DFT results

RPBE run on Σ3 (111)[1-10] symmetric tilt CSL boundary in CsCl-type RhAl with Rh substituted by Cl, one segregated atom for every 0.61 nm² of boundary (remark: not checked against measurements) finished: minimum segregation energy over all sites, relative to a substitutional site in bulk RhAl (negative if bound) = -1.74 eV